Computed values

1. H-terminated 4H-SiC(11-20), reaction AlCH3(g) + H* → AlH(CH3)* (insertion in a surface bond) at a surface Si atom, 1.07 nm² supercell: r2SCAN+rVV10 Al–Si interatomic distance for the new bond in the product structure 2.49 Å, Al–H interatomic distance for the new bond in the product structure 1.60 Å